DFT results

Task: estimate the SevenNet-0 (machine-learned potential) result for AgAu₃Al₄O₈ (space group R3̄m, rhombohedral).
Answer: compression modulus 168 GPa

Task: estimate the SevenNet-l3i5 (machine-learned potential) result for Mg2NiGaO6 (space group R3).
Answer: average volume per atom 9.8 Å^3/atom

Task: estimate the AM05 result for BaLa2Ir (space group R-3m) (-0.5% biaxial strain in the (0001) plane).
Answer: DOS within ~0.2 eV of E_F 0.910 states/eV per atom

Task: estimate the HSE06+D3(BJ) result for ordered In₀.₇₅Ga₀.₂₅S (space group Cm, monoclinic) (-1% biaxial strain in the (100) plane).
Answer: calculated electronic band gap 1.96 eV

Q: What does DFT-PBEsol give for Y4Ag2ZnGa (space group R-3m)?
A: The C33 is 123.3 GPa, the C44 is 26.74 GPa, the Poisson's ratio (Voigt–Reuss–Hill average) is 0.322, the polycrystalline longitudinal sound velocity is 4.164 km s⁻¹, the transverse sound velocity v_t of the polycrystalline aggregate is 2.133 km s⁻¹ and the θ_D from elastic constants is 251.5 K.

Q: What does PBEsol+DMFT give for Ti8GaN4 (space group I4/m)?
A: The largest screened d-shell local moment in the paramagnetic phase is 0.083 Bohr magnetons, the highest instantaneous on-site magnetic moment of the d electrons is 1.559 Bohr magnetons and the mass enhancement m*/m is 1.181.

Q: What does DFT-HSE06 give for ordered Li₃Pb₂Ta₀.₅Nb₀.₅N₄ (space group C2, monoclinic) (on the lattice of Li6Ba4TaNbN8)?
A: The calculated electronic band gap is 1.70 eV.

Task: estimate the DFT-PBEsol result for BaPbSn2O6 (space group P4/mmm).
Answer: formation energy -1.87 eV/atom

Q: What does SCAN give for Y2BiO2 (space group I4/mmm) (+3.6% uniaxial strain along [100], other dimensions held)?
A: The DOS within ~0.2 eV of E_F is 0.121 states/eV per atom.

Q: What does DFT-r2SCAN give for La3Ag2NiGa2Sn (space group Amm2)?
A: The cell parameter a is 4.203 angstrom, the b-axis lattice constant is 12.99 angstrom, the c is 7.656 angstrom, the calculated density is 7.544 g/cc and the nearest-neighbor distance averaged over all atoms is 2.863 angstrom.

Task: estimate the rVV10 result for NiS2 (space group P63mc).
Answer: DOS within ~0.2 eV of E_F 0.386 states/eV per atom

Q: What does TASK give for InSnS₃ (space group C2/m, monoclinic)?
A: The calculated E_g^dir is 1.685 eV.